amorphous Ga$_{2}$O$_{3}$ (a-Ga$_{2}$O$_{3}$), Ga atom (bonded to 5 O at 1.85 to 2.02 Å), quenched structure 3, no defects by HSE06 on r2SCAN geometries (remark: such values missed their lab check; a learned potential made the glass) => ⁷¹Ga quadrupole coupling constant (C_Q) -20.4 MHz
low-density a-InGaZnO$_{4}$ model with ρ = 5.53 g·cm⁻³, Ga atom (neighbours O at 1.86, 1.94, 2.02 and 2.07 Å; H at 1.61 Å; nearest metal Ga at 2.76 Å; 1.61 Å from the defect) at interstitial H (charge -1; as H on metal; nearest metals Ga at 1.6 Å, Zn at 1.7 Å, Ga at 3.1 Å, Ga at 3.1 Å and Ga at 3.1 Å) by r²SCAN (remark: such values missed their lab check; a learned potential made the glass; usually not the lowest form at this charge) => ⁷¹Ga quadrupole coupling constant (C_Q) -17.4 MHz, EFG tensor asymmetry 0.69
amorphous In-Ga oxide (In:Ga = 1:1), Ga atom (bonded to 4 O; 3.74 Å from the defect) at an O vacancy holding one H (charge +1; as H on metal; the missing O was bonded to 4 In; nearest metals In at 2.2 Å, In at 2.3 Å, In at 2.4 Å, In at 2.5 Å and In at 3.7 Å) by HSE06 on r2SCAN geometries (remark: such values missed their lab check; a learned potential made the glass) => ⁷¹Ga quadrupole coupling constant (C_Q) -9.7 MHz
amorphous mixed oxide of indium, gallium and zinc in the atomic proportions 1:1:2, Ga atom (bonded to 5 O at 1.93 to 2.00 Å), quenched structure 1, no defects by r2SCAN with semicore states (remark: such values missed their lab check; a learned potential made the glass) => ⁷¹Ga quadrupole coupling constant (C_Q) 19.9 MHz
amorphous Ga-Zn oxide (Ga:Zn = 1:2), Ga atom (bonded to 4 O; 3.09 Å from the defect) at interstitial H (charge +1; as a hydroxyl; nearest metals Zn at 2.5 Å, Zn at 2.7 Å, Zn at 2.8 Å, Ga at 2.8 Å and Ga at 3.1 Å) by LAK on r2SCAN geometries (remark: such values missed their lab check; a learned potential made the glass; includes a lasting rearrangement of the glass) => ⁷¹Ga quadrupole coupling constant (C_Q) -16.4 MHz
amorphous mixed oxide of indium, gallium and zinc in the atomic proportions 1:3:2, Ga atom (bonded to 4 O; 3.38 Å from the defect) at an O vacancy (charge +2; the missing O was bonded to 1 Ga and 2 Zn; nearest metals Zn at 2.4 Å, Zn at 2.6 Å, Ga at 2.8 Å, Ga at 3.4 Å and Ga at 3.4 Å) by r²SCAN (remark: such values missed their lab check; a learned potential made the glass) => ⁷¹Ga quadrupole coupling constant (C_Q) 9.8 MHz, EFG tensor asymmetry 0.26
amorphous In-Ga oxide (In:Ga = 3:1), Ga atom (bonded to 4 O; 3.76 Å from the defect) at an O vacancy (charge 0; the missing O was bonded to 3 In; nearest metals In at 1.8 Å, In at 2.2 Å, In at 2.3 Å, In at 2.8 Å and Ga at 3.8 Å) by HSE06 on r2SCAN geometries (remark: such values missed their lab check; a learned potential made the glass) => ⁷¹Ga quadrupole coupling constant (C_Q) 20.8 MHz
amorphous mixed oxide of indium, gallium and zinc in the atomic proportions 4:2:3, Ga atom (bonded to 5 O at 1.89 to 2.03 Å), quenched structure 3, no defects by r2SCAN with semicore states (remark: such values missed their lab check; a learned potential made the glass) => ⁷¹Ga quadrupole coupling constant (C_Q) 15.3 MHz
amorphous mixed oxide of indium, gallium and zinc in the atomic proportions 1:2:1, Ga atom (bonded to 4 O; 3.85 Å from the defect) at an O vacancy holding two H (charge +2; as one H on metal and a hydroxyl; the missing O was bonded to 2 In, 1 Ga and 1 Zn; nearest metals Zn at 2.0 Å, Ga at 2.1 Å, In at 2.5 Å, In at 2.9 Å and Ga at 3.2 Å) by HSE06 on r2SCAN geometries (remark: such values missed their lab check; a learned potential made the glass; the sign means little, as η is near 1) => ⁷¹Ga quadrupole coupling constant (C_Q) 18.4 MHz
amorphous In-Ga-Zn oxide (In:Ga:Zn = 2:1:1), Ga atom (bonded to 4 O; 3.47 Å from the defect) at an O vacancy holding one H (charge +1; as H on metal; the missing O was bonded to 3 In and 1 Zn; nearest metals In at 1.9 Å, In at 2.2 Å, In at 2.3 Å, Ga at 3.5 Å and Zn at 3.5 Å) by LAK on r2SCAN geometries (remark: such values missed their lab check; a learned potential made the glass; includes a lasting rearrangement of the glass; the sign means little, as η is near 1) => ⁷¹Ga quadrupole coupling constant (C_Q) -5.7 MHz
amorphous mixed oxide of indium, gallium and zinc in the atomic proportions 1:4:1, Ga atom (neighbours O at 1.84, 1.85 and 1.85 Å; H at 1.54 Å; nearest metal Zn at 2.90 Å; 1.54 Å from the defect) at an O vacancy holding one H (charge -1; as H on metal; the missing O was bonded to 1 In and 2 Ga; nearest metals Ga at 1.5 Å, In at 1.6 Å, Ga at 2.3 Å, Ga at 3.3 Å and Zn at 3.6 Å) by HSE06 on r2SCAN geometries (remark: such values missed their lab check; a learned potential made the glass; metals trap two of the electrons, and in HSE06 such forms are almost never as stable as charge +1) => ⁷¹Ga quadrupole coupling constant (C_Q) 24.2 MHz, EFG tensor asymmetry 0.88
amorphous In-Ga-Zn oxide (In:Ga:Zn = 2:1:2), Ga atom (bonded to 4 O; 2.34 Å from the defect) at an O vacancy (charge +2; the missing O was bonded to 2 Ga and 1 Zn; nearest metals Zn at 2.1 Å, Ga at 2.3 Å, Ga at 2.8 Å, Zn at 3.1 Å and In at 3.1 Å) by r²SCAN (remark: such values missed their lab check; a learned potential made the glass) => ⁷¹Ga quadrupole coupling constant (C_Q) 20.8 MHz, EFG tensor asymmetry 0.20
gallium zinc oxide (amorphous, 5 Ga per 1 Zn), Ga atom (bonded to 5 O at 1.86 to 2.02 Å), quenched structure 1, no defects by HSE06 on r2SCAN geometries (remark: such values missed their lab check; a learned potential made the glass) => ⁷¹Ga quadrupole coupling constant (C_Q) 15.5 MHz
amorphous Ga-Zn oxide (Ga:Zn = 2:1), Ga atom (bonded to 5 O; 3.88 Å from the defect) at an O vacancy (charge 0; the missing O was bonded to 3 Ga; nearest metals Ga at 1.4 Å, Ga at 1.6 Å, Ga at 2.3 Å, Zn at 3.2 Å and Ga at 3.3 Å) by LAK on r2SCAN geometries (remark: such values missed their lab check; a learned potential made the glass) => ⁷¹Ga quadrupole coupling constant (C_Q) -16.4 MHz
amorphous mixed oxide of indium, gallium and zinc in the atomic proportions 5:1:6, Ga atom (bonded to 5 O; 3.97 Å from the defect) at interstitial H (charge -1; as a hydroxyl; nearest metals Zn at 2.1 Å, In at 2.4 Å, Zn at 2.5 Å, Zn at 2.6 Å and Zn at 2.9 Å) by LAK on r2SCAN geometries (remark: such values missed their lab check; a learned potential made the glass; the structure isn't a minimum in HSE06; it may ionize in a larger cell; metals trap two of the electrons, and in HSE06 such forms are almost never as stable as charge +1; includes a lasting rearrangement of the glass) => ⁷¹Ga quadrupole coupling constant (C_Q) 10.2 MHz
amorphous mixed oxide of indium, gallium and zinc in the atomic proportions 1:3:6, Ga atom (with a share of the trapped electrons; neighbours O at 1.82, 1.85 and 2.00 Å; nearest metal Ga at 2.53 Å; 1.67 Å from the defect) at an O vacancy (charge 0; the missing O was bonded to 1 In, 2 Ga and 1 Zn; nearest metals Ga at 1.6 Å, Ga at 1.7 Å, Zn at 1.8 Å, In at 2.8 Å and Ga at 3.2 Å) by r²SCAN (remark: such values missed their lab check; a learned potential made the glass) => ⁷¹Ga quadrupole coupling constant (C_Q) 24.2 MHz, EFG tensor asymmetry 0.83